Computed values

HSE06 run on AgZn2InSe4 (silver zinc indium selenide) in I-4, tetragonal finished: computed least direct gap = 1.40 eV
HSE06 run on KCrSe2 (potassium chromium selenide) in R-3m, rhombohedral finished: computed least direct gap = 2.17 eV
HSE06 run on K2AgSb (potassium silver antimonide) in R3m, rhombohedral finished: computed least direct gap = 0.57 eV
HSE06 run on CsAlSe2 (cesium aluminum selenide) in C2/c, monoclinic finished: computed least direct gap = 3.79 eV
rev-vdW-DF2 run on Sb4Te3Se3 in Cm, monoclinic finished: computed least direct gap = 0.25 eV
HSE06 run on SbAsO3 in Cc, monoclinic finished: computed least direct gap = 4.83 eV
HSE06 run on Hg5Cl4 (mercury chloride) in C2/m, monoclinic finished: computed least direct gap = 2.80 eV
r2SCAN+rVV10 run on S3O8 in P1 finished: computed least direct gap = 5.29 eV